Simulation summary

hafnium silicon selenide (#129); r²SCAN; ρ 8.20 g cm⁻³; ΔE vs. competing phases -36 meV per atom; atomisation energy per atom 5.62 eV/atom; density of states at the Fermi level 0.17 per eV per atom; vs observed: density = 8.65 g/cm³ (tetragonal, X-ray density)
Rb3Sb2Br9 (#164); r2SCAN+rVV10; formation energy from the elements -1.27 eV/atom
LaNiIn (#189); r²SCAN; ρ 7.74 g cm⁻³; atomisation energy per atom 4.16 eV/atom; density of states at the Fermi level 0.94 per eV per atom
LaCuSbF (#129); HSE; calculated bandgap energy 0.00 eV